First-principles data

Formula, Symmetry, Case, Method, Remark, Electron effective mass m* [m0], experiment
Al₃As₂Sb, Cm, +1% biaxial strain in the (001) plane, LDA, -, 0.34, -
InGa2N3, Cm, -1% uniaxial strain along [010], PW91, -, 0.07, -
ordered Sn₀.₅Ge₂.₅N₄, F4̄3m, +1.6% uniaxial strain along [001], GLLB-SC, -, 0.15, -
α-Zr₂N₂S, -, -, PBE, -, 0.43, -
ordered Mg₀.₅Cd₀.₂₅Zn₀.₂₅Te, Pm, -, PBEsol, -, 0.11, -
CaBrCl, P2/m, -2.4% biaxial strain in the (001) plane, PBE+D3(BJ), -, 0.79, -
monoclinic In₂Ge₂O₇, -, -0.8% uniaxial strain along [100], PBE, -, 0.23, -
CdZn2Te3, C222, -, PBEsol, doubtful: the gap is so narrow that the bands may be inverted, 0.05, -
YGaAl₂N₄, P4̄2m, +1.8% shear strain between [110] and [001], RPBE, -, 0.24, -
KLaZr₂O₆, I4̄2m, -2.4% biaxial strain in the (001) plane, PBEsol, -, 1.10, -
cinnabar-type HgTe, -, +2% biaxial strain in the (0001) plane, PBEsol, -, 0.40, unstrained HgTe (F-43m): electron mass = 0.031 m_e (conduction-band minimum at Gamma8)
ZnBi₂Te₄, -, "nanosheet, +1.2% biaxial strain in its plane", PBE, doubtful, 0.24, -
scheelite (CaWO₄), -, at 6 GPa, r2SCAN, -, 3.75, -
orthorhombic MgSiN₂, Pna2₁, -, PBEsol+D3, -, 0.34, -
AlSiGeTaO8, I-4m2, "+1% biaxial strain in the (001) plane, other dimensions held", r2SCAN, -, 1.13, -
SrTiO2Se, Pmm2, -, PBE, -, 0.47, -